First-principles data

crystal	case	functional	remark	additional thermal resistivity at 300 K [m K/kW]
β-trisilicon tetranitride	hafnium substituting for silicon, neutral, 1e20 defects/cm³, averaged over directions	PBEsol (partly with r²SCAN force constants) + T-matrix and Boltzmann transport	the same calculation in r2SCAN missed its lab check; this method makes the pure crystal's conductivity far too high	15